ordered In0.5Al0.5P (#115) by HSE06 hybrid DFT => complexity factor of the holes in HSE06 1.2, hole mass in HSE06, in the lightest direction 0.48 mₑ, hole mass in HSE06, in the heaviest direction 0.58 mₑ, least vertical distance from the holes' band to the next, near its edge, in HSE06 0.05 eV, assured complexity factor of the holes in HSE06 1.2, assured density-of-states mass of the holes in HSE06 0.59 mₑ